Computed values

## C₄H₉P₇ (P2₁/m, no. 11), at the lattice parameters of C₄H₉As₇
HSE12s results
calculated bandgap energy: 0.0 eV

## MoSi2-type Cr₂Al, +1% uniaxial deformation along [100]
HSE06 results
calculated bandgap energy: 0.0 eV

## germanium carbide (P6₃/mmc, no. 194), -3.6% uniaxial deformation along [0001]
TASK results
calculated bandgap energy: 0.7 eV

## indium gallium aluminum phosphide InGaAlP₃ (P3m1, no. 156)
GW (G0W0 from PBE) results
calculated bandgap energy: 1.8 eV

## BaSr₂CaMg₄Co₄Ge₈ (I4/mmm, no. 139)
HSEsol results
calculated bandgap energy: 0.0 eV

## yttrium aluminum nitride YAlN₂ (C2/m, no. 12)
WC results
calculated bandgap energy: 0.8 eV

## WNbRu₄Co₂ intermetallic (Pmm2, no. 25)
r²SCAN results
calculated bandgap energy: 0.0 eV

## Si₂CO₆ (C2, no. 5), under biaxial strain of +1.5% in the (001) plane
GW (G0W0 from PBEsol) results
calculated bandgap energy: 9.1 eV

## C52H62Si2 (P-1), at 3 GPa
HSE06+D3(BJ) results
calculated bandgap energy: 0.8 eV

## 4H-zinc sulphide, [0001], [1-100] shear strain component = +5.4%
HSE06 results
calculated bandgap energy: 3.2 eV
experiment: unstrained ZnS (4H, P63mc): band gap = 3.85 eV

## Sr₂Au₂InGa₅ intermetallic (C2, no. 5), at the lattice parameters of Sr₂Zn₂InGa₅
HSE06 results
calculated bandgap energy: 0.0 eV

## magnesium zinc sulfide MgZn₅S₆ (C222, no. 21)
r2SCANh results
calculated bandgap energy: 3.6 eV

## lithium ytterbium lutetium fluoride Li₂YbLuF₈ (I-4, no. 82)
r2SCAN0 results
remark: 4f levels left out
calculated bandgap energy: 11.5 eV

## Sc3IrO6 (R-3), +1% biaxial strain in the (0001) plane
r2SCAN0 results
calculated bandgap energy: 4.9 eV

## titanium palladium platinum silicide Ti₃PdPt₂Si₃ (P3m1, no. 156)
LDA results
calculated bandgap energy: 0.0 eV

## titanium manganese selenide TiMnSe₄ (P2/m, no. 10)
PBEsol+DMFT results
calculated bandgap energy: 0.0 eV

## copper rhodium chloride Cu₂RhCl₆ (R-3, no. 148)
HSE06+D3(BJ) results
calculated bandgap energy: 0.0 eV

## magnesium mercury cadmium selenide MgHgCdSe₃ (P3m1, no. 156), at the lattice parameters of MgHgCdS₃
GLLB-SC results
calculated bandgap energy: 1.3 eV

## hafnium palladium phosphide HfPdP (P-62m, no. 189)
TM results
calculated bandgap energy: 0.0 eV

## B-tantala (C2/c, no. 15)
HSE06 results
calculated bandgap energy: 4.7 eV
experiment: Ta2O5 (phase not stated): band gap = 4.2 eV (300 K)

## RhSn intermetallic (P2₁3, no. 198)
HSE06 results
calculated bandgap energy: 0.0 eV

## tetragonal silver thiogallate
r2SCAN0 results
calculated bandgap energy: 3.2 eV
experiment: band gap = 2.62 eV (298 K)

## cesium thallium gallium oxide Cs₃Tl₂GaO₆ (C2/m, no. 12)
TPSS results
calculated bandgap energy: 1.3 eV

## InB₂Al₂P₅ (C222₁, no. 20)
HSE06 results
calculated bandgap energy: 1.3 eV

## Sc₅Al intermetallic (P-62m, no. 189)
HSE06 results
calculated bandgap energy: 0.0 eV

## HgCdSeTe (P-4m2, no. 115)
WC results
calculated bandgap energy: 0.0 eV

## wurtzite magnesium selenide, uniaxially strained by -2.25% along [11-20], zero transverse strain
MN15 results
calculated bandgap energy: 4.8 eV
experiment: unstrained MgSe (zincblende, F-43m): band gap = 4.0 eV

## NbCu₂ intermetallic (Cmcm, no. 63), at the lattice parameters of VCu₂
mBEEF results
calculated bandgap energy: 0.0 eV

## YZn₂SbO₆ (R3, no. 146)
HSE06 results
calculated bandgap energy: 4.1 eV

## rhenium platinum oxide RePt₃O₆ (Cmmm, no. 65)
HSE06 results
calculated bandgap energy: 0.0 eV

## In3Ga3PSb5 (Pmm2)
BEEF-vdW results
calculated bandgap energy: 0.0 eV

## D019 MoIr₃
PBEsol+DMFT results
calculated bandgap energy: 0.0 eV